[optB88-vdW//rev-vdW-DF2] reaction Al(CH3)2Cl* → Al(CH3)2* + Cl* on Al-terminated θ-CuAl2(001) precovered with 6.8 CH3 per nm², surface cell area 1.46 nm² (remark: this method puts whole depositions too far uphill; the surface itself rearranges; the layer rearranges into a higher form than its reference, and a lower one may exist): ΔE_rxn (species adsorbed separately) = 0.70 eV
[r2SCAN+rVV10] OH-covered am-InGaZnO4 in a rearranged geometry, with 0.9 × 10¹⁴ OH/cm² replaced by Cl, reaction OH(surface) + 1/2 Cl2(g) → Cl(surface) + 1/2 O2(g) + 1/2 H2(g), 1.16 nm² surface cell (remark: not checked against measurements; one patch of a glass that a learned potential made): ΔEr averaged over coverage from 0 to this value = 0.63 eV
[harmonic transition-state theory on r2SCAN+rVV10//rev-vdW-DF2] TaNI2(ads) → TaNI(ads) + I(ads) on ε-TaN(10-11) (N termination) (remark: the same calculation in rev-vdW-DF2 missed its lab check on barriers; an earlier saddle may be higher): log10 k_fwd (s⁻¹) at 200 °C = 11.1, log10 k_fwd (s⁻¹) at 300 °C = 11.3, log10 k_fwd (s⁻¹) at 400 °C = 11.4, log₁₀(k_−1/s⁻¹), reverse step, per site with θ = 1 for each reacting adsorbate, T = 300 °C = 10.5
[LAK] CaHg3 (P63/mmc), DFT-r2SCAN optimised crystal structure: product of bulk resistivity and electron mean free path for current along a, with constant mean free path = 13.1 ×10⁻¹⁶ Ω m², ρλ along the c axis at constant λ = 10.6 ×10⁻¹⁶ Ω m², resistivity scaling figure of merit ρλ (constant-λ approximation, from orientation-averaged σ) = 12.1 ×10⁻¹⁶ Ω m²
[DFT-PBEsol] the Hf adatom on Al/Hf-terminated CrB-type HfAl(111), ideal cut, lowest-energy termination (remark: the same calculation in r2SCAN missed its lab check on pure metals' adatoms; its lowest form is Hf on Al's site plus Al adatom): Em (∥ [10-1]) = 1.06 eV, diffusion activation energy Q = E_f + Em along [10-1], stoichiometric crystal at 300 °C = 2.19 eV, migration barrier along [10-1] relative to the lowest metastable state on the path = 0.76 eV, E‡ for migration parallel to [10-1], relative to the unreconstructed defect configuration = 0.75 eV
[binary-encounter-Bethe (BEB) theory on Hartree-Fock orbitals with an ωB97M-V threshold] gaseous CrOCl, name: chlorooxochromium (remark: not checked against measurements; its ionization threshold is unsure; Hartree-Fock's electronic state may differ from DFT's): rate coefficient for ionization by electron impact (Maxwell–Boltzmann distribution, k_BT_e = 2 eV) = 1.3e-16 m³/s, rate coefficient for ionization by electron impact (Maxwell–Boltzmann distribution, k_BT_e = 3 eV) = 1.2e-15 m³/s, rate coefficient for ionization by electron impact (Maxwell–Boltzmann distribution, k_BT_e = 5 eV) = 8.8e-15 m³/s, rate coefficient for ionization by electron impact (Maxwell–Boltzmann distribution, k_BT_e = 10 eV) = 4.8e-14 m³/s
[r2SCAN+rVV10//rev-vdW-DF2] atomic H adsorbed on Mo/Si-terminated tetragonal MoSi2(110) (remark: the same calculation in rev-vdW-DF2 missed its lab check): formation energy E_f with respect to gaseous H2 = -0.24 eV
[DFT-r2SCAN] Al vacancy on the Al/Ru-terminated (112) surface of Os2Al3-type Ru2Al3, bulk-terminated, minimum-surface-energy termination (remark: not checked against measurements; this ideal face wouldn't be stable in equilibrium; uses lower magnetic states in which it wasn't relaxed): jump attempt frequency across [-110] in Vineyard's harmonic transition state theory = 260 THz, abs(ν‡), imaginary mode at the transition state, across [-110] = 3.1 THz
[PBE0-D3(BJ)] gas-phase reaction GaH2(NMe2) → GaH2 + NMe2 (remark: not checked against measurements): bond dissociation enthalpy, ΔH_298 = 324.2 kJ mol⁻¹, entropy of reaction at 298 K and 1 bar = 181 J/(mol K)
[ωB97X-D3(BJ)] gaseous RhCl(CO)3⁻, doublet, anion of: tricarbonylchlororhodium: zero-point energy EZP = 0.649 eV, harmonic frequency of the softest vibrational mode = 33 cm^-1, max. harmonic vib. freq. = 2098 cm^-1
[DFT-PBEsol] wurtzite-type Ga0.75Sc0.25N with boron substituted on 4.17% of the cation sites, cell and ions relaxed to zero stress, single Ga34Sc12B2N48 SQS cell (remark: not checked against measurements): κ⊥ (static, perpendicular to c, fixed strain) = 11.18, clamped static relative permittivity along the c axis = 13.70
[vdW-DF2] H2S adsorbed on a bare ZrN(100) slab, coverage 0.73 per nm², reacted: split into SH (on Zr) and H (on Zr), 1 S-H bond opened (remark: the same calculation in r2SCAN+rVV10 missed its lab check; other products may be lower): reactive chemisorption energy, gas-phase reference (negative = exothermic) = -2.18 eV
[r2SCAN + dilute-defect thermodynamics with r2SCAN vibrations] Si3Ti5 (P63/mcm), silicon antisite on the titanium site, Wyckoff multiplicity 4, site symmetry 3.2 (remark: not checked against measurements; uses lower magnetic states in which it wasn't relaxed): lg cd at thermal equilibrium, 400 °C, stoichiometric material, cd per lattice site = -25.0, log10 of the equilibrium defect concentration per lattice site at 400 °C with 0.2 at.% excess Si = -10.2, log10 of the equilibrium defect concentration per lattice site at 400 °C with 0.2 at.% excess Ti = -34.2
[ωB97M-V//ωB97X-D3(BJ)] the gas-phase dissociative electron attachment e⁻ + HfF2Cl → HfF2⁻ + Cl (remark: not checked against measurements): 0 K thermochemical threshold energy = 4.20 eV
[DFT-r2SCAN] Cu (Fm-3m), Cr on Cu's site at the top of the slip by 1/6[11-2] on (111) (remark: not checked against measurements): segregation energy at the site closest to the fault plane (negative = bound) = -0.037 eV, change in fault energy per 1% of sites, estimated for a dilute random solid solution = -2.0 mJ/m²
[r2SCAN+rVV10] a shorted capacitor of wurtzite AlN (0001) between W(110) electrodes, 12 cation planes thick, bcc W strained to fit the film, abrupt single-domain model, planes counted from the interface that the polarization points away from (remark: not checked against measurements): out-of-plane polar cation–anion displacement δz in cation plane 1 = 0.60 Å, out-of-plane polar cation–anion displacement δz in cation plane 2 = 0.59 Å, out-of-plane polar cation–anion displacement δz in cation plane 3 = 0.60 Å, out-of-plane polar cation–anion displacement δz in cation plane 4 = 0.60 Å, out-of-plane polar cation–anion displacement δz in cation plane 5 = 0.60 Å, out-of-plane polar cation–anion displacement δz in cation plane 6 = 0.60 Å
[B3LYP-D4/C-PCM with no outer waters] [Hf(HPO4)(OH)3(H2O)2]- in aqueous media, distorted octahedral, singlet, ligand bound by 1 phosphoryl O, protonated at phosphoryl O; ligand, in any protonation state: phosphate: bond length from Hf to the ligand's phosphoryl O = 2.109 Å, shortest hafnium–hydroxide bond length = 2.013 Å, longest Hf–O(hydroxo) distance = 2.022 Å, shortest Hf–Ow bond distance = 2.320 Å, longest Hf–water bond distance = 2.334 Å
[HSE06 on r2SCAN geometries] BeSe (F-43m), slip by 1/2[1-10] on (110) (remark: not checked against measurements; the true top may lie between two points): γus (normal and lateral relaxation) = 1078 mJ/m²
[ωB97M-V//ωB97X-D3(BJ)] H⁻ + AlH2 dissociation channel of isolated AlH3⁻ (remark: not checked against measurements): dissociation energy at 0 K = 3.13 eV
[r2SCAN+rVV10] polar orthorhombic (Pca21) Hf0.5Zr0.5O2 with Y on 6.25% of the cation sites and compensating vacancies on 1.56% of the O sites, (111) film at -2% biaxial strain, one quasi-random Hf15Zr15Y2O63 cell: mean Born dynamical charge of Y = 3.99 e, mean Born dynamical charge of Hf = 5.21 e, mean Born dynamical charge of Zr = 5.30 e, mean Born dynamical charge of O = -2.63 e
[DD-RSH-CAM] ordered Hf0.5Zr0.5O2 (P-1), chromium substituting for hafnium, chemically ordered alloy: Cr–O nearest-neighbour bond length for charge -2 = 1.99 Å, off-center displacement of Cr (charge state -2) = 0.50 Å
[transition-state theory on r2SCAN-D4//PBE0-D3(BJ)] gas-phase reaction Be(OEt)2 → Be(OH)(OEt) + C2H4 (remark: not checked against measurements): log10 of the high-pressure-limit rate constant in s⁻¹ at 200 °C = -14.7, log10 of the high-pressure-limit rate constant in s⁻¹ at 300 °C = -9.7, log10 of the high-pressure-limit rate constant in s⁻¹ at 400 °C = -6.2
[r2SCAN on HSE06 geometries] β-N4Si3, interstitial platinum, charge +1, spin 1/2, about Ci symmetry, nucleus: Si with 4 N at 1.71 to 1.77 Å, 2.82 Å from the atom with the most spin, mean of 2 alike (remark: the isotropic part lacks core polarization): ²⁹Si a_iso = 1.54 MHz, ²⁹Si anisotropic hyperfine parameter b (with A∥ = a + 2b) = -0.56 MHz
[r2SCAN-D4/SMD//B3LYP-D4] Si–Si bond-breaking reaction in H2O solution between the OH⁻ anion and an edge SiHF-Si unit of the H-saturated Si10 cage representing a silicon (100) facet, 3 added explicit waters, c(etchant) = 1 mol/L, along the associative path (remark: this method missed its lab check; in ωB97M-V/SMD it lies below a neighboring minimum, so is no barrier from that side): ΔG‡(TS1) relative to separated reactants (Si–O formation + 2 H transfers, 25 °C) = 34.3 kJ mol⁻¹
[r2SCAN+rVV10] gaseous pentaethoxotantalum (Ta(OEt)5), Ta atom (bonded to 5 O), isolated molecule: min. Ta-O bond distance = 1.90 Å, maximum bond distance r_max(Ta–O) = 1.92 Å
[scalar-relativistic r2SCAN] two-atom system of uncharged Sc and Kr in free space, in the lowest electronic state located: energy of the next electron configuration found above the lowest at 3.25 Å separation = 0.08 eV, energy of the next electron configuration found above the lowest at 3.5 Å separation = 0.06 eV
[HSE06+D3(BJ)//r2SCAN+rVV10] adsorbed Ag monomer on ML 1T-HfS2, unreacted with the surface (remark: the same calculation in r2SCAN+rVV10 missed its lab check; the program warned about an electronic state): E_bind vs. free atom (> 0 if bound) = 1.39 eV
[PBE0-D3(BJ)//ωB97X-D3(BJ)] gas-phase ion-pair formation e⁻ + Mo(vinyl)F5 → Mo(vinyl)F4⁺ + F⁻ + e⁻ (remark: not checked against measurements): 0 K thermochemical threshold energy = 8.89 eV
[LAK] C49 Si2Zr, geometry optimized at the r²SCAN level, axis convention c < a < b: ballistic conductance per unit area across the (001) plane = 0.373 ×10¹⁵ S/m², ballistic conductance per unit area across the (100) plane = 0.328 ×10¹⁵ S/m², ballistic conductance per unit area across the (010) plane = 0.204 ×10¹⁵ S/m², ballistic conductance per unit area across the (110) plane = 0.324 ×10¹⁵ S/m², ballistic conductance per unit area across the (101) plane = 0.343 ×10¹⁵ S/m², ballistic conductance per unit area across the (011) plane = 0.368 ×10¹⁵ S/m²
[r2SCAN+rVV10] low-cristobalite SiO2(101) (single-silanol coverage: 4.9 nm⁻²), band of the O-H stretch of OH bonded to Si (2 modes per cell) at the reacting site before the step Hf-O-H* + HfCl4 → Hf-O-HfCl3* + HCl (earlier: HfCl4 binds at O-H and loses Cl as HCl, then H2O replaces the grafted group's Cl with OH, releasing HCl (three times)), cell area 1.6 nm² (remark: not checked against measurements): infrared band strength per cell for out-of-plane polarisation = 8.9 km/mol
[r2SCAN+rVV10] LaAlO3 perovskite, epitaxial (111) film, +2% in-plane biaxial strain, R-3c symmetry (remark: not checked against measurements): energy cost of straining the stress-free cell = 55.3 meV per formula unit, ⟨σ∥⟩ (tension positive) = 8.3 GPa
[rev-vdW-DF2] bare Cu2O(111), ordered monolayer of the thiol C10H5F17S (R-SH → RS* + H*, R = 1H,1H,2H,2H-perfluorodecyl, H* on a surface anion), 1.61 molecules per nm², 1 per cell (remark: not checked against measurements; a non-stoichiometric surface may be more stable; includes a rearrangement of the surface): energy of reaction per attached molecule starting from the unfunctionalised substrate and the gas (negative if downhill) = -2.55 eV, monolayer formation energy per unit area from the uncoated surface and the gas (negative if favourable) = -4.1 eV/nm²